Calculations on tetragonal CeGdAs (#139) with DFT-r2SCAN yield a colour CIELAB (L*) of 72, a colour CIELAB (a*) of 2, a colour CIELAB (b*) of -1 and a colour CIELAB (C*) of 2.
Calculations on orthorhombic ScRuAl (#62) with DFT-r2SCAN yield a colour CIELAB (L*) of 80, a colour CIELAB (a*) of 0.00, a colour CIELAB (b*) of -4 and a colour CIELAB (C*) of 4.
Calculations on tetragonal Pd<sub>6</sub>GaSn (#123) with DFT-r2SCAN yield a colour CIELAB (L*) of 85, a colour CIELAB (a*) of 0.00, a colour CIELAB (b*) of 3 and a colour CIELAB (C*) of 3.
With DFT-r2SCAN, we obtain for cubic Nb<sub>6</sub>RuPd (#200) a colour CIELAB (L*) of 86, a colour CIELAB (a*) of -1, a colour CIELAB (b*) of 3 and a colour CIELAB (C*) of 3.
With DFT-r2SCAN, we obtain for tetragonal Al<sub>4</sub>Si (#87) a colour CIELAB (L*) of 95, a colour CIELAB (a*) of 0.00, a colour CIELAB (b*) of -1 and a colour CIELAB (C*) of 1.
With DFT-r2SCAN, we obtain for rhombohedral Mn<sub>2</sub>AlC (#160) a colour CIELAB (L*) of 77, a colour CIELAB (a*) of 0.00, a colour CIELAB (b*) of 4 and a colour CIELAB (C*) of 4.
Calculations on orthorhombic Pt<sub>3</sub>Au<sub>5</sub> (#65) with DFT-r2SCAN yield a colour CIELAB (L*) of 82, a colour CIELAB (a*) of 2, a colour CIELAB (b*) of 4 and a colour CIELAB (C*) of 5.
With DFT-r2SCAN, we obtain for monoclinic La<sub>5</sub>Al<sub>2</sub>Sn<sub>5</sub> (#12) a colour CIELAB (L*) of 75, a colour CIELAB (a*) of 1, a colour CIELAB (b*) of 1 and a colour CIELAB (C*) of 2.
Calculations on hexagonal Hf<sub>4</sub>BiSbAs<sub>2</sub> (#187) with DFT-r2SCAN yield a colour CIELAB (L*) of 72, a colour CIELAB (a*) of 2, a colour CIELAB (b*) of -4 and a colour CIELAB (C*) of 4.
With r2SCAN+rVV10, we obtain for orthorhombic BaYPdTe<sub>3</sub> (#63) a colour CIELAB (L*) of 60, a colour CIELAB (a*) of 0.00, a colour CIELAB (b*) of -12 and a colour CIELAB (C*) of 12.
Calculations on cubic NaCeIrH<sub>6</sub> (#216) with DFT-r2SCAN yield a colour CIELAB (L*) of 46, a colour CIELAB (a*) of 12, a colour CIELAB (b*) of 15 and a colour CIELAB (C*) of 19.
With DFT-r2SCAN, we obtain for hexagonal Tb<sub>5</sub>Ge<sub>3</sub>B (#193) a colour CIELAB (L*) of 73, a colour CIELAB (a*) of -1, a colour CIELAB (b*) of 3 and a colour CIELAB (C*) of 3.